DFT results

[r2SCAN meta-GGA] corundum-type Mg4Ta2O9, P-3c1 atomic arrangement with 67% mixed pairs (remark: doubtful: it includes the strain energy of another functional's geometry): E_form = -3.1 eV/atom
[DFT (PBEsol)] TlLiHgTe2 in I-4m2: E_form = -0.4 eV/atom
[DFT-LDA] ordered Cd0.6Hg0.4Se in Imm2, #44 (remark: doubtful: it includes the strain energy of another functional's geometry): E_form = -0.4 eV/atom
[r2SCAN meta-GGA] Mn4Fe2PbSi (manganese iron lead silicide) in P-4m2, #115 (remark: doubtful: it includes the strain energy of another functional's geometry): E_form = 0.3 eV/atom